Compound, Symmetry, Method, Result
Cs₂F₄Ge, P2₁/m, DFT-r2SCAN, shortest Ge–F bond length 1.82 angstrom; shortest Cs–F bond length 2.82 angstrom
RuPd, P4/nmm, DFT-r2SCAN, bulk modulus 236 GPa
Ga₂In, P6₃/mmc, DFT-r2SCAN, 4p orbital population per Ga atom (occupied states) 1.9; Ga 4p-band center vs. E_F (occupied states) -4.13 eV
BCa₂Ir₂, Immm, DFT-r2SCAN, C_abs/V of a small sphere in water (400–700 nm) 12 μm²/μm³; C_abs/V of a small sphere in water (700–1350 nm) 5.7 μm²/μm³
Na3PuV2Se6, C2/m, DFT-r2SCAN, spontaneous magnetization 0.39 T
CoGaMnRu, F-43m, DFT-r2SCAN, V/N 12.7 Å³/atom
TlAg2GaS4, I-4, DFT-r2SCAN, ΔE_f -0.43 eV/atom
Y2Ir9B6, P6/mmm, DFT-r2SCAN, "resistivity × MFP, worst axis 21.2 ×10⁻¹⁶ Ω m²"
Br₆GaK, P1, DFT-HSE06, theoretical E_g^dir 3.39 eV; theoretical E_gap with SO coupling 3.24 eV
Zr6VBi2, P-62m, DFT-r2SCAN, g(E_F) 0.70 per eV per atom
CoCu₂O₂₄P₆Ti₃, P1, r2SCAN+U, ΔE_f -2.44 eV/atom
SnY₂Zn₂, Cmmm, DFT-r2SCAN, ε_2 at 3 eV excluding the intraband (Drude) term 15; ε_2 at 5 eV excluding the intraband (Drude) term 7.2